{"formula": "rhombohedral ZnSc2O", "sg": "R3m", "xc": "DFT-PBEsol", "remark": "without LO-TO splitting", "top optical phonon [cm⁻¹]": 437}
{"formula": "tetragonal ordered Ba0.5Ca0.5AgTeF", "sg": "P4mm", "case": "at the lattice parameters of BaSrAg2Te2F2", "xc": "DFT-PBEsol", "remark": "without LO-TO splitting", "top optical phonon [cm⁻¹]": 239}
{"formula": "tetragonal AgCuZnSiSe4", "sg": "I-4", "case": "ε_biax = +0.5% in the (100) plane", "xc": "PET-MAD-S 1.6 (machine-learned potential)", "remark": "without LO-TO splitting", "top optical phonon [cm⁻¹]": 391}
{"formula": "rhombohedral CoPdNi2", "sg": "R3m", "case": "ε_biax = +2.4% in the (0001) plane", "xc": "DFT-PBEsol", "remark": "without LO-TO splitting", "top optical phonon [cm⁻¹]": 307}
{"formula": "cubic MgTiAuPd", "sg": "F-43m", "xc": "PET-MAD-S 1.6 (machine-learned potential)", "remark": "without LO-TO splitting", "top optical phonon [cm⁻¹]": 270}
{"formula": "trigonal ZrP2O6F2", "sg": "P-3m1", "case": "ε_biax = +3% in the (0001) plane", "xc": "rVV10", "remark": "without LO-TO splitting", "top optical phonon [cm⁻¹]": 1056}
{"formula": "tetragonal Ag3BiTe4", "sg": "I-42m", "xc": "DFT-PBEsol", "remark": "without LO-TO splitting", "top optical phonon [cm⁻¹]": 148}
{"formula": "tetragonal PbTe3", "sg": "P4/mmm", "xc": "PET-OMAD-S (machine-learned potential)", "remark": "without LO-TO splitting", "top optical phonon [cm⁻¹]": 128}